| Crystal | Symmetry | Functional | Remark | Result |
|---|---|---|---|---|
| GaGeRu | F-43m | SevenNet-l3i5 (machine-learned potential) | - | elastic stiffness c11 114.9 GPa; elastic stiffness c12 128.4 GPa; elastic stiffness c44 -18.40 GPa |
| AsGaN3Sc3 | P3m1 | HSE12s | doubtful: the cell is unstable against strain in DFT | elastic stiffness c11 175.7 GPa; elastic stiffness c12 85.04 GPa; elastic stiffness c13 99.12 GPa; elastic stiffness c33 170.6 GPa; elastic stiffness c44 -34.53 GPa |
| Mg2Pb3 | R-3m | AM05 | - | elastic stiffness c11 53.59 GPa; elastic stiffness c12 34.39 GPa; elastic stiffness c13 31.84 GPa; elastic stiffness c33 52.66 GPa; elastic stiffness c44 -8.03 GPa |
| AsBMg3O3 | P63/mmc | SevenNet-l3i5 (machine-learned potential) | - | elastic stiffness c11 57.28 GPa; elastic stiffness c12 189.3 GPa; elastic stiffness c13 16.95 GPa; elastic stiffness c33 88.50 GPa; elastic stiffness c44 11.75 GPa |
| NaLaO2 | R3m | DFT (PBEsol) | doubtful: the cell is unstable against strain in DFT | elastic stiffness c11 135.4 GPa; elastic stiffness c12 77.43 GPa; elastic stiffness c13 7.39 GPa; elastic stiffness c33 102.4 GPa; elastic stiffness c44 -101.5 GPa |
| LiAg4F5 | I4/m | DFT (PBEsol) | doubtful: the cell is unstable against strain in DFT | elastic stiffness c11 111.6 GPa; elastic stiffness c12 112.0 GPa; elastic stiffness c13 57.38 GPa; elastic stiffness c33 72.41 GPa; elastic stiffness c44 17.51 GPa |
| Be2Cd3STe4 | R3m | PET-OMAD-S (machine-learned potential) | - | elastic stiffness c11 -168.7 GPa; elastic stiffness c12 263.2 GPa; elastic stiffness c13 33.86 GPa; elastic stiffness c33 106.1 GPa; elastic stiffness c44 8.53 GPa |
| HgPdS2 | P3m1 | DFT (PBEsol) | - | elastic stiffness c11 89.47 GPa; elastic stiffness c12 59.82 GPa; elastic stiffness c13 43.91 GPa; elastic stiffness c33 52.21 GPa; elastic stiffness c44 0.40 GPa |
| Cu3Te2 | R32 | PET-OMat-S (machine-learned potential) | - | elastic stiffness c11 116.5 GPa; elastic stiffness c12 54.37 GPa; elastic stiffness c13 48.27 GPa; elastic stiffness c33 75.34 GPa; elastic stiffness c44 -2.23 GPa |
| Ga2Zn3 | P-3m1 | PET-OMat-S (machine-learned potential) | - | elastic stiffness c11 52.51 GPa; elastic stiffness c12 54.30 GPa; elastic stiffness c13 43.70 GPa; elastic stiffness c33 47.48 GPa; elastic stiffness c44 -5.86 GPa |
| GdCuO2 | P63/mmc | rigid-ion Morse (force field) | doubtful: it relaxed to a cell whose proportions differ from the given one's by over 8% | elastic stiffness c11 123.8 GPa; elastic stiffness c12 43.68 GPa; elastic stiffness c13 53.91 GPa; elastic stiffness c33 331.1 GPa; elastic stiffness c44 -2.00 GPa |
| CaAl2S4 | P-42m | DFT (PBEsol) | - | elastic stiffness c11 55.32 GPa; elastic stiffness c12 50.95 GPa; elastic stiffness c13 26.48 GPa; elastic stiffness c33 70.83 GPa; elastic stiffness c44 -3.99 GPa |
| NbPt2 | I4/mmm | PET-OMAD-S (machine-learned potential) | - | elastic stiffness c11 268.6 GPa; elastic stiffness c12 274.2 GPa; elastic stiffness c13 159.5 GPa; elastic stiffness c33 448.8 GPa; elastic stiffness c44 94.69 GPa |
| Cd3Fe2Ru | P4/mmm | DFT (PBEsol) | doubtful: the cell is unstable against strain in DFT | elastic stiffness c11 114.5 GPa; elastic stiffness c12 145.8 GPa; elastic stiffness c13 118.5 GPa; elastic stiffness c33 196.0 GPa; elastic stiffness c44 83.86 GPa |
| NaRhSe2 | R3m | DFT (PBEsol) | doubtful: the cell is unstable against strain in DFT | elastic stiffness c11 106.4 GPa; elastic stiffness c12 39.60 GPa; elastic stiffness c13 34.31 GPa; elastic stiffness c33 93.03 GPa; elastic stiffness c44 -12.78 GPa |
| CuBiSe2 | R3m | DFT (PBEsol) | - | elastic stiffness c11 85.68 GPa; elastic stiffness c12 43.79 GPa; elastic stiffness c13 4.08 GPa; elastic stiffness c33 17.89 GPa; elastic stiffness c44 -1.71 GPa |